We ran MACE-MPA-0 (machine-learned potential) on Cd2ZnS2Se (Cmc21) and found that its GH is 18.45 GPa, its polycrystalline Young's modulus (Hill) is 49.48 GPa, its polycrystalline Poisson's ratio ν (Hill average) is 0.341, its vL (polycrystal) is 4.019 km s⁻¹, its transverse acoustic velocity vT in polycrystalline form is 1.974 km s⁻¹ and its Debye temperature derived from elastic moduli is 224.7 K.